First-principles data

| formula | symmetry | method | result |
|---|---|---|---|
| SrSn | Pnma | r2SCAN meta-GGA | ε_2 at 0.5 eV excluding the intraband (Drude) term 5.2; ε_2 at 0.75 eV excluding the intraband (Drude) term 7.0; ε_2 at 1 eV excluding the intraband (Drude) term 8.5; ε_2 at 1.25 eV excluding the intraband (Drude) term 6.9; ε_2 at 1.5 eV excluding the intraband (Drude) term 6.2; ε_2 at 2 eV excluding the intraband (Drude) term 22 |
| HfTiN | P3m1 | r2SCAN meta-GGA | ε_2 at 0.5 eV excluding the intraband (Drude) term 19; ε_2 at 0.75 eV excluding the intraband (Drude) term 23; ε_2 at 1 eV excluding the intraband (Drude) term 24; ε_2 at 1.25 eV excluding the intraband (Drude) term 21; ε_2 at 1.5 eV excluding the intraband (Drude) term 17; ε_2 at 2 eV excluding the intraband (Drude) term 16 |
| AuHf5Ru4 | P4/mmm | r2SCAN meta-GGA | ε_2 at 0.5 eV excluding the intraband (Drude) term 50; ε_2 at 0.75 eV excluding the intraband (Drude) term 35; ε_2 at 1 eV excluding the intraband (Drude) term 35; ε_2 at 1.25 eV excluding the intraband (Drude) term 30; ε_2 at 1.5 eV excluding the intraband (Drude) term 22; ε_2 at 2 eV excluding the intraband (Drude) term 18 |
| LuPd2Sn | Fm-3m | r2SCAN meta-GGA | ε_2 at 3 eV excluding the intraband (Drude) term 5.8; ε_2 at 5 eV excluding the intraband (Drude) term 8.8 |
| CoNiSi4Y2 | Amm2 | r2SCAN meta-GGA | ε_2 at 3 eV excluding the intraband (Drude) term 13; ε_2 at 5 eV excluding the intraband (Drude) term 9.8 |
| Ba3Pd4Al7 | C2/m | r2SCAN meta-GGA | ε_2 at 0.5 eV excluding the intraband (Drude) term 86; ε_2 at 0.75 eV excluding the intraband (Drude) term 47; ε_2 at 1 eV excluding the intraband (Drude) term 31; ε_2 at 1.25 eV excluding the intraband (Drude) term 24; ε_2 at 1.5 eV excluding the intraband (Drude) term 17; ε_2 at 2 eV excluding the intraband (Drude) term 9.7 |
| Ba3La3Te8Y | R-3m | r2SCAN+rVV10 | ε_2 at 0.5 eV excluding the intraband (Drude) term 3.2; ε_2 at 0.75 eV excluding the intraband (Drude) term 1.9; ε_2 at 1 eV excluding the intraband (Drude) term 0.74; ε_2 at 1.25 eV excluding the intraband (Drude) term 0.62; ε_2 at 1.5 eV excluding the intraband (Drude) term 1.4; ε_2 at 2 eV excluding the intraband (Drude) term 0.63 |
| CaLaPt10 | Pmmm | r2SCAN meta-GGA | ε_2 at 3 eV excluding the intraband (Drude) term 13; ε_2 at 5 eV excluding the intraband (Drude) term 6.5 |